tetragonal ordered Ga0.4Al0.6P (I-4m2, #119), under 3 GPa
functional: HSE
calculated lowest direct bandgap: 2.287 eV